Crystal, Symmetry, System, Method, Remark, Result
Pd2Au8Ag, C2/m, "(100) surface, 14.0 Å film", r2SCAN, -, calculated bandgap 0.0 eV
tetragonal HfTiTa₂Ge₂, "I4mm, tetragonal", -, PBEsol, -, DOS within ~0.4 eV of E_F 0.546 states/eV per atom; Hill shear modulus 59.02 GPa; E_Hill 157.9 GPa; elastic modulus C11 203.7 GPa; elastic modulus C12 182.1 GPa; elastic modulus C13 90.82 GPa
orthorhombic ordered Ta₀.₂₅Nb₀.₇₅W, "Pmmm, orthorhombic", "Mo incorporated on the W sublattice (Mo_W) (next to 8 Nb), 12.5% Mo", rMS-RPBEl, -, DOS within ~0.4 eV of E_F 0.697 states/eV per atom
monoclinic HgTeSe₂, "C2/m, monoclinic", "2D sheet, 2 layers", rVV10, -, energy of cleavage 0.6 J/m²
rhombohedral CaZrP₂, "R3m, rhombohedral", -, PET-OMAD-S (machine-learned potential), -, Hill shear modulus 38.10 GPa; E_Hill 98.94 GPa; elastic modulus C11 121.4 GPa; elastic modulus C12 54.72 GPa; elastic modulus C13 58.21 GPa; elastic modulus C33 157.2 GPa
monoclinic Ge₃Bi₁₂Si₂Te₁₉, "Cm, monoclinic", close pair, rVV10, doubtful, E_int of the pair (< 0 for attraction) -0.822 eV
tetragonal MnIr₃, "I4/mmm, tetragonal", "neutral Ir-on-Mn antisite (Ir_Mn), 32-atom cell, Ir-rich", MACE-MPA-0 (machine-learned potential), -, E_form 0.1 eV
orthorhombic Ti₃Pt₄Si₄, "Immm, orthorhombic", -, HSE06, -, volume per atom 15 Å³ per atom